Relaxed structures from a DFT study of interstitial H near the interface of Al2O3 on In0.5Ga0.5As(110)

They can include metastable forms and reference structures, such as a clean host or a free molecule. Learned potentials proposed many of the starting structures, and made any amorphous part.

A periodic cell (Al120As108Ga60H9In48O180, net moment 1 μB), relaxed in HSE06:
525
Lattice="11.849 12.4576 0 -11.849 12.4576 0 0.4713 -0.3127 30.4117" pbc="T T T"
As -4.473 8.237 0.188
As 1.649 8.206 0.203
As 7.37 8.246 0.195
As 1.647 16.545 0.161
As 1.622 20.607 0.201
As -10.289 12.32 0.329
As 1.634 12.403 0.322
As -4.036 16.583 0.421
As 7.815 16.581 0.433
As 2.07 3.981 0.53
Ga 3.219 6.278 0.503
Ga 3.101 18.592 0.498
Ga -2.772 14.351 0.639
Ga 9.071 14.352 0.648
Ga -2.935 6.43 0.667
Ga -2.904 10.019 0.723
Ga 8.96 10.008 0.739
Ga -8.686 14.124 0.697
Ga -2.943 18.891 0.675
Ga -9.148 10.225 0.82
Ga 2.749 10.279 0.844
As -4.101 12.269 0.849
As 7.76 12.262 0.838
Ga 2.757 14.517 0.886
H -3.264 12.286 2.116
H 8.584 12.276 2.111
In 0.255 4.057 2.43
In 0.232 16.56 2.371
As -1.37 6.15 2.547
In -5.783 8.197 2.472
In 0.287 8.19 2.453
In 6.102 8.2 2.493
In -11.665 12.317 2.524
In 0.174 12.336 2.505
In -5.717 16.548 2.507
In 6.124 16.6 2.505
In 0.28 20.645 2.453
As -1.35 1.988 2.628
As 4.497 6.135 2.621
As -7.435 10.239 2.595
As -1.384 10.214 2.638
As 4.43 10.231 2.624
As -1.355 14.466 2.63
As 4.474 14.547 2.629
As -1.401 18.628 2.572
As 4.454 18.601 2.587
In -5.985 12.376 2.748
In 5.861 12.374 2.707
As -1.393 22.668 2.664
As -7.395 14.533 2.76
As 1.713 4.091 4.642
Ga -2.792 6.151 4.626
As -4.199 8.207 4.583
As 1.751 8.197 4.629
As 7.647 8.21 4.618
As 1.735 12.375 4.628
As -4.174 16.53 4.628
As 7.674 16.536 4.618
As 1.703 16.552 4.585
Ga -2.8 18.609 4.647
As 1.749 20.652 4.628
Ga 3.136 6.133 4.678
Ga -8.759 10.277 4.69
Ga -2.827 10.271 4.667
Ga 3.083 10.286 4.703
Ga 9.007 10.281 4.673
As -10.113 12.367 4.65
As -4.215 12.356 4.697
As 7.616 12.373 4.676
Ga -2.831 14.441 4.658
Ga 3.077 14.487 4.7
Ga 9.016 14.451 4.653
Ga 3.138 18.587 4.663
Ga -8.775 14.474 4.78
As -1.468 1.989 6.723
In 0.112 4.076 6.713
As 4.476 6.135 6.744
As -1.471 6.152 6.722
In -5.774 8.211 6.689
In 0.129 8.218 6.685
In 6.063 8.212 6.709
As -7.365 10.294 6.725
As -1.455 10.303 6.717
As 4.48 10.3 6.732
In -11.714 12.377 6.714
In 0.137 12.383 6.703
As -1.464 14.45 6.726
In -5.771 16.524 6.721
In 0.127 16.53 6.679
In 6.075 16.532 6.71
As -1.464 18.605 6.729
As 4.475 18.598 6.731
In 0.125 20.681 6.679
As -1.466 22.764 6.722
In -5.786 12.381 6.794
In 6.057 12.391 6.78
As -7.383 14.459 6.816
As 4.459 14.467 6.758
As 1.699 4.075 8.803
Ga 3.074 6.146 8.784
Ga -2.831 6.152 8.805
As -4.19 8.229 8.778
As 1.712 8.228 8.768
As 7.66 8.225 8.787
Ga -8.761 10.299 8.769
Ga -2.825 10.308 8.783
Ga 3.085 10.301 8.774
Ga 9.017 10.309 8.786
As -10.131 12.38 8.799
As 1.719 12.383 8.789
As 7.651 12.388 8.845
Ga -2.82 14.458 8.814
Ga 3.074 14.469 8.826
Ga 9.022 14.457 8.805
As -4.191 16.528 8.812
As 1.699 16.537 8.783
As 7.655 16.529 8.801
Ga -2.825 18.606 8.812
Ga 3.075 18.609 8.772
As 1.708 20.689 8.764
As -4.189 12.387 8.854
Ga -8.774 14.464 8.864
As 4.465 6.148 10.822
In -5.795 8.222 10.85
As -7.365 10.311 10.801
As -1.478 10.316 10.847
As 4.484 10.307 10.802
As 4.463 18.61 10.812
As -1.484 22.773 10.848
In 0.128 -0.071 10.881
As -1.474 2.006 10.884
In 0.127 4.073 10.904
As -1.464 6.155 10.885
In 0.128 8.241 10.859
In 6.055 8.218 10.858
In -5.808 12.407 10.921
In 0.131 12.391 10.875
In 6.035 12.408 10.913
As -7.407 14.468 10.934
As -1.471 14.467 10.897
As 4.437 14.47 10.905
In -5.795 16.529 10.889
In 0.134 16.531 10.892
In 6.048 16.532 10.874
As -1.461 18.612 10.892
In 0.127 20.701 10.856
Ga -2.858 6.158 12.945
Ga 3.112 6.159 12.876
As 1.756 8.245 12.904
Ga -8.69 10.312 12.87
Ga -2.934 10.34 12.852
Ga 3.16 10.309 12.871
Ga 8.909 10.337 12.853
As -10.1 12.359 12.945
As 1.752 12.358 12.938
Ga 8.975 14.471 12.944
Ga 3.109 18.621 12.866
As 1.754 20.706 12.902
As 1.762 4.08 12.96
As -4.241 8.219 12.954
As 7.606 8.213 12.962
As -4.264 12.432 13.024
As 7.579 12.43 13.015
Ga -8.739 14.445 13.036
Ga 3.109 14.446 13.015
Ga -2.866 14.473 12.966
As 1.762 16.54 12.953
As -4.244 16.552 13.002
As 7.602 16.554 12.983
Ga -2.854 18.612 12.956
As -1.394 2.044 14.936
In 0.09 8.313 14.926
As -1.578 10.285 14.86
As -7.273 10.387 14.887
As 4.576 10.381 14.887
In 0.003 12.339 14.882
In 11.844 12.334 14.885
In 0.088 20.767 14.925
As -1.583 22.738 14.86
In 0.183 4.099 15.035
As -1.425 6.167 14.983
As 4.373 6.154 14.991
In -5.848 8.213 15.042
As -1.389 14.502 14.967
In 0.193 16.555 15.039
As -1.421 18.618 14.993
As 4.377 18.622 14.975
In 5.998 8.204 15.05
As 4.453 14.449 15.148
In -5.85 16.539 15.106
In 5.985 16.54 15.075
As -7.394 14.454 15.167
In -5.617 12.446 15.319
In 6.228 12.444 15.31
Ga 2.596 6.448 16.701
Ga -8.847 10.28 16.737
Ga 3.004 10.287 16.738
Ga 2.61 18.904 16.692
Ga -2.917 10.277 16.932
Ga 8.929 10.268 16.932
As -10.229 12.358 16.92
As 1.625 12.366 16.92
As 7.879 16.333 16.935
Ga -2.849 6.054 16.991
Ga -9.05 14.482 17.028
Ga 2.807 14.49 17.02
As -3.949 16.315 16.965
Ga -2.837 18.498 17.009
As 1.351 8.473 17.14
As 1.354 20.921 17.135
As -4.283 8.092 17.172
As 7.569 8.079 17.175
Ga 9.501 14.29 17.207
As 1.468 4.245 17.327
Ga -2.293 14.265 17.269
As 1.489 16.709 17.325
As -4.033 12.451 17.443
As 7.812 12.45 17.436
H -7.91 10.361 18.015
H 3.945 10.374 18.015
H 7.108 16.432 18.233
O 3.57 6.638 18.337
O -1.519 9.984 18.299
H -4.73 16.441 18.255
O 3.585 19.098 18.328
O -1.521 22.422 18.294
O -1.122 2.769 18.418
O -1.074 15.263 18.446
O -1.907 5.529 18.826
O -8.461 13.909 18.9
O 3.397 13.914 18.897
O -1.891 17.995 18.853
Al -0.582 4.373 19.018
O -1.381 12.928 19.048
O 10.452 12.891 19.069
O -6.876 16.524 19.142
O 4.981 16.522 19.143
Al -0.538 16.872 19.073
Al -0.867 11.337 19.217
Al 10.986 11.313 19.213
Al -9.757 12.589 19.286
Al 2.098 12.601 19.287
Al 3.785 5.287 19.414
Al 3.794 17.745 19.406
Al 3.855 7.853 19.576
Al -4.811 8.447 19.622
Al 7.033 8.439 19.62
O -6.682 9.03 19.588
O 5.161 9.027 19.583
Al 3.865 20.31 19.571
Al -2.112 9.105 19.736
O -3.802 9.873 19.7
O 8.041 9.867 19.688
O 0.793 11.18 19.734
Al -2.118 21.55 19.734
O 0.796 23.618 19.73
Al -0.714 1.788 19.936
O -3.088 7.66 19.861
O -3.097 20.111 19.88
Al -0.69 14.268 19.953
Al -7.835 15.14 19.993
Al 4.018 15.143 19.993
O -5.585 11.567 20.075
O 6.26 11.567 20.066
O 2.773 4.082 20.234
Al -2.856 6.027 20.235
O 2.781 16.545 20.235
O 1.086 1.354 20.256
Al -6.994 10.614 20.344
Al 4.851 10.614 20.331
O -8.649 11.277 20.254
O 3.198 11.288 20.253
O 1.103 13.821 20.268
Al -2.858 18.478 20.256
O 2.299 20.822 20.344
O 0.741 5.738 20.445
O 2.298 8.383 20.351
O -5.924 14.755 20.416
O 5.932 14.758 20.421
Al -5.621 16.473 20.402
Al 6.234 16.475 20.404
O 0.723 18.166 20.422
O -4.506 5.384 20.528
O 4.515 6.506 20.523
Al 1.887 10.118 20.544
O -4.511 17.837 20.54
O 4.527 18.963 20.517
Al 1.892 22.559 20.54
O -0.928 3.601 20.689
O -0.573 8.538 20.688
O -0.909 16.059 20.726
O -0.568 20.983 20.674
O -1.782 10.738 20.773
O 10.065 10.714 20.77
Al -3.759 11.199 20.776
Al 8.094 11.195 20.763
Al -5.54 13.133 20.769
Al 6.308 13.131 20.761
Al 0.796 7.413 20.922
Al 0.793 19.852 20.902
O -3.81 12.983 21.113
O 8.036 12.977 21.113
O -5.148 7.949 21.396
O 6.687 7.944 21.392
Al 1.658 4.63 21.49
Al 1.662 17.077 21.495
Al 5.926 6.32 21.608
Al 5.935 18.784 21.605
O -1.181 13.652 21.688
O 10.653 13.665 21.687
O -8.316 14.597 21.672
O 3.542 14.601 21.674
Al 1.839 1.792 21.775
Al 1.85 14.247 21.794
O -2.025 5.935 21.85
O -6.421 16.962 21.915
O 5.447 16.966 21.922
O -2.021 18.382 21.869
Al -0.675 9.951 21.984
Al -0.668 22.393 21.974
O -6.874 10.186 22.113
O 4.968 10.189 22.104
O -6.618 12.868 22.081
O 5.236 12.87 22.079
Al -1.641 4.2 22.205
O 1.183 9.964 22.157
Al -2.837 13.864 22.228
Al 8.998 13.869 22.23
Al -1.631 16.65 22.238
O 1.187 22.411 22.153
O -4.099 10.49 22.407
O 7.745 10.483 22.393
O 1.123 3.206 22.503
Al 6.444 9.255 22.541
O 1.137 15.662 22.521
Al -5.397 9.258 22.554
O -3.104 15.595 22.598
O 8.736 15.604 22.596
O 2.611 5.436 22.732
O 0.565 7.101 22.735
O 2.623 17.896 22.723
O 0.573 19.538 22.714
Al -1.228 7.16 22.987
Al 11.447 12.879 23.048
O -10.457 12.977 22.952
O 1.411 12.964 22.962
Al -7.043 14.423 22.998
Al 4.814 14.428 22.994
Al -1.216 19.605 22.995
Al -0.385 12.882 23.059
O 5.184 6.59 23.175
O -1.438 8.886 23.191
Al -7.105 11.608 23.246
Al 4.751 11.606 23.239
O 5.191 19.056 23.17
O -1.431 21.332 23.182
Al 4.309 5.027 23.339
O -0.809 11.244 23.304
O 11.034 11.238 23.288
Al 4.321 17.49 23.341
O -0.728 4.397 23.687
Al 1.952 9.664 23.722
O -2.908 12.895 23.706
O 8.931 12.892 23.707
O -0.713 16.844 23.719
Al 1.96 22.118 23.719
O 2.881 8.185 23.834
O 2.889 20.638 23.83
Al 1.958 6.622 23.926
Al 7.947 11.383 23.946
O -5.413 14.421 23.888
O 6.444 14.427 23.885
Al 1.966 19.079 23.916
Al -3.905 11.399 23.961
O -7.588 15.871 24.044
O 4.272 15.874 24.043
O -8.65 10.888 24.13
O 3.193 10.899 24.133
O -7.799 13.193 24.143
Al -4.259 15.748 24.098
Al 7.588 15.764 24.102
O -5.714 8.733 24.184
O 6.121 8.737 24.171
O -5.605 11.698 24.194
O 6.249 11.689 24.191
O 4.086 13.191 24.157
Al 0.444 3 24.262
Al 0.466 15.452 24.298
O -0.684 1.563 24.355
Al 4.517 7.651 24.4
O -0.67 14.019 24.365
Al 4.525 20.111 24.402
Al -9.534 13.045 24.475
Al 2.344 13.023 24.485
O -1.742 6.712 24.605
Al -1.14 10.046 24.606
O -4.912 17.212 24.624
O -1.715 19.168 24.617
Al -1.138 22.494 24.59
O 6.923 17.213 24.657
O 3.586 6.034 24.91
O 0.687 9.686 24.919
O 3.6 18.486 24.909
O 0.687 22.136 24.907
O 2.037 2.256 24.979
O -2.986 10.291 24.963
O 8.858 10.277 24.951
O 2.061 14.696 24.96
Al -0.634 5.349 25.231
Al -2.349 13.736 25.221
Al 9.492 13.74 25.218
Al -5.853 13.121 25.296
Al 5.998 13.132 25.264
O -3.027 15.374 25.33
O 8.81 15.378 25.34
Al -0.602 17.802 25.257
O 0.899 6.385 25.402
O 0.915 18.86 25.391
Al -8.145 15.23 25.582
Al 3.689 15.252 25.576
O 0.198 3.844 25.817
Al -5.304 8.518 25.905
Al 6.551 8.513 25.884
O -4.118 12.925 25.945
O 0.247 16.304 25.854
Al 3.315 11.025 25.97
Al -8.543 11.052 25.964
O -9.848 12.253 26.005
O 2.053 12.261 26.039
O 7.713 12.931 25.952
O -4.307 19.488 26.033
O -4.332 7.016 26.071
Al -2.583 7.038 26.144
O -7.033 8.178 26.121
O 4.816 8.184 26.115
Al -2.56 19.498 26.149
Al -4.978 17.79 26.244
O -6.931 11.459 26.291
O 4.92 11.46 26.306
O -6.85 14.237 26.33
O 5.005 14.256 26.334
Al 6.843 17.773 26.286
O -1.081 10.312 26.384
O -1.084 22.772 26.361
Al 3.794 5.612 26.634
Al 3.778 18.08 26.642
O 2.994 3.994 26.723
O -1.643 5.662 26.744
O 2.993 16.452 26.735
O 2.515 9.707 26.822
Al 0.65 9.937 26.773
Al -2.878 10.11 26.787
Al 8.981 10.098 26.778
O -1.619 18.128 26.756
O 2.511 22.189 26.82
Al 0.646 22.414 26.758
O -4.721 9.831 26.924
O 7.133 9.818 26.913
O -1.752 13.887 26.865
O 10.082 13.881 26.863
O 5.397 5.484 27.034
Al -2.837 15.525 27.125
Al 8.966 15.504 27.142
O 5.368 17.899 27.076
Al 1.183 19.284 27.141
Al 1.311 3.655 27.15
Al 1.182 6.791 27.154
O -2.409 8.372 27.274
Al 1.323 16.13 27.25
O -2.4 20.831 27.285
O 2.9 6.954 27.435
O -4.05 16.826 27.436
O 2.9 19.439 27.428
Al 3.736 8.563 27.505
O 7.721 16.761 27.478
Al 3.734 21.046 27.502
O 0.301 8.257 27.585
O 0.301 20.743 27.58
Al 5.75 10.726 27.682
Al -6.105 10.764 27.685
Al -3.936 12.828 27.714
Al 7.91 12.792 27.715
O 0.925 2.021 27.841
Al -10.125 12.8 27.774
Al 1.758 12.778 27.811
O 0.947 14.434 27.813
O 0.758 17.733 27.95
O 0.472 23.943 27.939
O 0.757 5.214 27.961
O -2.783 11.487 27.971
O 0.499 11.459 27.956
O 9.072 11.469 27.97
Al 4.954 13.659 28.078
Al -0.788 1.864 28.232
O -8.504 13.069 28.161
Al -6.917 13.739 28.166
Al -0.761 14.317 28.234
O -3.8 14.485 28.239
O -1.47 3.51 28.306
Al -0.996 5.202 28.323
O 6.277 12.326 28.289
O -5.575 12.374 28.272
O 3.387 13.004 28.255
O 8.037 14.44 28.262
O -1.428 15.972 28.301
Al -0.978 17.674 28.344
O -7.114 9.598 28.469
O 4.737 9.571 28.474
Al -1.196 8.246 28.607
Al -1.183 20.711 28.618
Al -1.132 11.481 28.768
Al 10.714 11.485 28.788
O -6.427 15.269 28.788
Al 6.948 15.768 28.85
Al -4.86 15.861 28.78
O 5.432 15.016 29.017
O -1.327 6.592 29.332
O -1.334 19.062 29.349
O -1.275 9.809 29.471
O -1.154 13.166 29.489
O 10.685 13.177 29.495
O -1.268 22.271 29.486
H 4.73 5.938 29.741
H 4.647 18.284 29.761
H -6.971 13.425 30.209
